Simulation summary

| formula | symmetry | functional | calculated separation of the self-trapped hole level from the CBM (any SOC correction included in the gap) [eV] |
|---|---|---|---|
| cubic perovskite potassium tantalate | - | derived from HSE06, and from the study of self-trapping (r2SCAN, with the carrier's self-interaction removed), with any spin-orbit correction | 2.18 |
| Sr2CuO2Br | R-3m | derived from HSE06, and from the study of self-trapping (r2SCAN, with the carrier's self-interaction removed), with any spin-orbit correction | 3.05 |